{"formula": "trigonal InAl5AsSb5", "sg": "P3m1", "xc": "PET-MAD-S 1.6 (machine-learned potential)", "lowest zone-center optical phonon frequency (negative if imaginary) [cm^-1]": 29.57}
{"formula": "tetragonal Ca2PdIn", "sg": "P4/mmm", "xc": "PBEsol", "lowest zone-center optical phonon frequency (negative if imaginary) [cm^-1]": 69.54}
{"formula": "LaAuAl", "sg": "C2/m", "xc": "MACE-MPA-0 (machine-learned potential)", "lowest zone-center optical phonon frequency (negative if imaginary) [cm^-1]": 44.78}
{"formula": "NbRuRhCu", "sg": "Pmmm", "case": "on the lattice of NbRuNiCu", "xc": "MACE-MPA-0 (machine-learned potential)", "lowest zone-center optical phonon frequency (negative if imaginary) [cm^-1]": 155.4}
{"formula": "orthorhombic CsCuSe", "sg": "Cmcm", "case": "ε_[100] = +1.2%, uniaxial", "xc": "HSE06", "lowest zone-center optical phonon frequency (negative if imaginary) [cm^-1]": 22.60}
{"formula": "Cs2SI4", "sg": "I4/mmm", "xc": "r²SCAN", "lowest zone-center optical phonon frequency (negative if imaginary) [cm^-1]": 15.56}
{"formula": "10H-ZnS", "sg": "P63mc", "case": "-0.8% biaxial strain in the (0001) plane", "xc": "r²SCAN", "lowest zone-center optical phonon frequency (negative if imaginary) [cm^-1]": 27.70, "relative permittivity εr (electronic contribution, averaged over directions)": 5.426, "n_avg (long-wavelength limit, mean over directions)": 2.329, "extraordinary minus ordinary refractive index": 0.018, "experiment": "unstrained ZnS (phase not stated): electronic permittivity = 5.13; unstrained ZnS (sphalerite, F-43m): refractive index = 2.35 (at 589 nm); unstrained ZnS (wurtzite, P63mc): size of the birefringence = 0.02"}
{"formula": "trigonal SiC (carborundum)", "sg": "P3m1", "case": "+3% uniaxial deformation along [11-20], cell otherwise fixed", "xc": "PET-OMAD-S (machine-learned potential)", "lowest zone-center optical phonon frequency (negative if imaginary) [cm^-1]": 159.1}
{"formula": "tetragonal ZrRhAg2", "sg": "I4/mmm", "xc": "BEEF-vdW", "lowest zone-center optical phonon frequency (negative if imaginary) [cm^-1]": 105.3}
{"formula": "CuAl2-type In2Cu", "xc": "HSE06", "lowest zone-center optical phonon frequency (negative if imaginary) [cm^-1]": 68.43}
{"formula": "In3AlSe6", "sg": "R3", "case": "+1.5% biaxial strain in the (0001) plane, other dimensions held", "xc": "r²SCAN", "lowest zone-center optical phonon frequency (negative if imaginary) [cm^-1]": 52.87}
{"formula": "tetragonal BiScO2S", "sg": "P4mm", "xc": "PBEsol", "lowest zone-center optical phonon frequency (negative if imaginary) [cm^-1]": 65.78, "relative permittivity εr (electronic contribution, averaged over directions)": 7.362, "n_avg (long-wavelength limit, mean over directions)": 2.713, "extraordinary minus ordinary refractive index": -0.400}